Tm3Ru2Ge3 in Cmcm by DFT (r2SCAN) (remark: 4f moments left out) → magnetic moment 0.00 μB per atom
Ti21W2O48 in Pmm2 by r²SCAN+U → E_f -3.13 eV atom⁻¹
(310) Rh4CuIn5 surface in P4/m by RPBE → DFT (RPBE) adsorption energy for H* -0.22 eV
GaF in Pbcm by DFT (r2SCAN) → theoretical E_gap 1.99 eV
ordered Mg0.5Zn0.5Se2 in P2_1/c by DFT (r2SCAN) → magnetic moment 0.00 μB per atom
TlPbRu2O7 in Imma by DFT (r2SCAN) → E_f -1.13 eV atom⁻¹
(115) Mg3CuAu9Zn7 surface in Pmmm by the study of adsorption in HSE06 (starting from r²SCAN's structures) → Ead of H using HSE06 0.02 eV, energy of adsorption of CO from the Heyd–Scuseria–Ernzerhof (HSE06) functional -0.38 eV, atomic hydrogen adsorption energy minus CO adsorption energy with the HSE06 hybrid functional 0.40 eV
ordered W0.6Mo0.4O3 in R3c by r²SCAN+U+rVV10 → bulk modulus B0 47 GPa
SnB6 in R-3m by DFT (r2SCAN) → E_f 0.21 eV atom⁻¹
TbPdIn in P-62m by DFT (r2SCAN) → bulk modulus B0 95 GPa
Pd2GeSi in P21/m, (11-1) surface by DFT (r2SCAN) → work function Φ 4.67 eV
AcVO4 in I4_1/amd by DFT (r2SCAN) → E_f -3.30 eV atom⁻¹